Within HSE06-D3(BJ)//r²SCAN+rVV10, the etch step (*O)(*Si)(*SiH)SiH + HCl(g) → (*O)(*Si)SiHCl + *SiH2 (HCl breaking the Si-Si dimer bond; O inserted in one of its back bonds) on Si(100)-(2×1):H with one H on each dimer atom (1.18 nm² surface cell) (remark: r2SCAN+rVV10 missed its lab check on barriers) is found to have an activation barrier (from the adsorbed state) of 1.64 eV, a transition-state energy (relative to the separated reactants) of 1.30 eV and a reverse barrier of 2.55 eV. Within HSE06-D3(BJ)//r²SCAN+rVV10 with a ωB97M-V cluster correction, the reaction O-H* + MoCl5 → O-MoCl4* + HCl (first ligand exchange) on silanol-terminated SiO2(101) in the α-cristobalite structure, α_OH = 4.9 OH/nm² (single silanols only) (1.63 nm² surface cell) (remark: r2SCAN+rVV10 missed its lab check on barriers) is found to have an activation barrier (from the adsorbed state) of 0.52 eV, a transition-state energy (relative to the separated reactants) of -0.54 eV, a reverse barrier (from an intermediate) of 0.60 eV and an overall barrier (largest rise from any state to a later one, desorption included) of 0.52 eV. Within HSE06-D3(BJ)//r²SCAN+rVV10, the etch step (*N)2(*NH)SiF + MeOH(g) → (*N)2SiF(OCH3)···*NH2 (MeOH adding across the Si-N back bond (to *NH)) on β-Si3N4(0001) with 6.0 NH2 and 6.0 NH per nm² (1.50 nm² cell) (remark: r2SCAN+rVV10 missed its lab check on barriers) is found to have an activation barrier (from the adsorbed state) of 1.98 eV, a transition-state energy (relative to the separated reactants) of 1.51 eV and a reverse barrier of 0.82 eV. Within rev-vdW-DF2//r²SCAN+rVV10, the reaction Ge-H* + SiH2Cl2 → Ge-SiH2Cl* + HCl on H/Si0.5Ge0.5(100)-(2×1) (two H per dimer, one on each atom) (1.22 nm² supercell) (remark: r2SCAN+rVV10 missed its lab check on barriers; one random arrangement of the alloy) is found to have an activation barrier (from the adsorbed state) of 1.56 eV and a transition-state energy (relative to the separated reactants) of 1.27 eV. The reaction O-H* + Ru(EtCp)(NC4H4) → O-Ru(NC4H4)* + EtCpH (Ru(EtCp)(NC4H4) = (ethylcyclopentadienyl)(pyrrolyl)ruthenium) on native oxide of tungsten, modeled as amorphous WO3 with 4.1 OH per nm² (1.46 nm² supercell) was studied in optB88-vdW//r²SCAN+rVV10 (remark: r2SCAN+rVV10 missed its lab check on barriers; a lower path may exist; one patch of a glass that a learned potential made), where its activation barrier (from the adsorbed state) equals 1.42 eV and its transition-state energy (relative to the separated reactants) equals -0.20 eV. The ligand transfer O* + MoF6 → O-MoF5* + F*, which hands F to a top Al atom (originally bonded to 3 O) on clean α-Al2O3(0001) surface (1.37 nm² surface cell) was studied in RPBE//r²SCAN+rVV10 (remark: not checked against measurements), where its activation barrier (from the adsorbed state) equals -0.19 eV, its transition-state energy (relative to the separated reactants) equals -1.34 eV and its overall barrier (largest rise from any state to a later one) equals 0.00 eV. The reaction N-H* + Hf(NMe2)4 → N-Hf(NMe2)3* + HNMe2 (first ligand exchange) on TiN(111), with a full layer of NH in the places of the next N (0.93 nm² surface cell) was studied in r²SCAN+rVV10 (remark: this method missed its lab check on barriers; crowded by its periodic images), where its activation barrier (from the adsorbed state) equals 0.69 eV, its transition-state energy (relative to the separated reactants) equals -0.24 eV and its reverse barrier (from the adsorbed products) equals 0.05 eV. The reaction O-H* + SiMe3(NMe2) → O-SiMe3* + HNMe2 (SiMe3(NMe2) = (dimethylamino)trimethylsilane) on a-HfO2 (6.7 OH/nm²) (1.19 nm² supercell) was studied in ωB97M-V//r²SCAN+rVV10 (remark: r2SCAN+rVV10 missed its lab check on barriers; one patch of a glass that a learned potential made), where its activation barrier (from the adsorbed state) equals 0.98 eV and its transition-state energy (relative to the separated reactants) equals -0.33 eV.